Calculated properties

With DFT (r2SCAN), we obtain for Sc3TiNiPt (P4/mmm) (1 + 1 superlattice) (remark: doubtful: the cell isn't fully relaxed) an atomic volume of 18.1 A^3/atom.